Simulation summary

HSE gives an O vacancy with added F near the interface of orthorhombic Hf0.5Zr0.5O2(100) on amorphous SiO2 (0.7 Å into the orthorhombic Hf0.5Zr0.5O2 from interface 1) (remark: one site in one model; not checked against measurements) a passivation reaction energy (negative if exothermic) exchanging atoms with F2 molecules (Fermi level at mid-gap of orthorhombic Hf0.5Zr0.5O2) of -4.39 eV and a passivation reaction energy (negative if exothermic) from HF, releasing 1/2 H2 (Fermi level at mid-gap of orthorhombic Hf0.5Zr0.5O2) of -1.49 eV.